Computed values

transition-state theory on ωB97M-V//r2SCAN+rVV10 run on a-SiO2 (4.1 OH/nm²), HfI4 adsorbed on a full inhibitor layer of trimethoxy(propyl)silane (bound by Si(nPr)(OMe)3 + H* → SiC5H13O2* + CH4O; 2.8 per nm²), less one molecule per cell,, 1.45 nm² cell, gas at 10 Pa (remark: not checked against measurements; one patch of a glass that a learned potential made; the slab has a lower form; with estimated vibrations) finished: log10 θ_mol,eq (fractional, non-reactive) at 250 °C = 0.0
r2SCAN+rVV10 run on NbOI2-type monolayer NbOI2, lowest form kept from a search in a 1×2 cell, on the polar form's lattice, space group Pm (remark: not checked against measurements; only roughly relaxed, and may have returned to the polar or another known form) finished: E_tot − E_tot(polar) = 1.00 meV per 8-atom cell, magnitude of the electrostatic potential step across it = 0.000 V, vertical distance between the topmost and bottommost atoms = 4.60 angstrom